hexagonal CaCo5 (P6/mmm, hexagonal) by PBEsol → V/N 13.3 Å³ per atom